DFT results

When Hf12TiN7F (P1) (no spin) is calculated with r2SCAN, the density is 12.80 g/cc, the cohesive energy (E_coh) is 6.92 eV per atom and the DOS at the Fermi level is 0.561 per eV per atom. When a (210) slab of cubic AlF3 is calculated with r2SCAN, the ionisation energy is 9.9 eV. We ran HSE06 on Ag2ZnGeSe4 (I-4) and found that its theoretical direct band gap is 1.26 eV and its theoretical band gap in the presence of spin-orbit coupling is 1.20 eV. We ran r2SCAN on CaNb2O4 (calcium niobium oxide) (Pbcm) and found that its magnetic moment per atom is 0.0 μB per atom.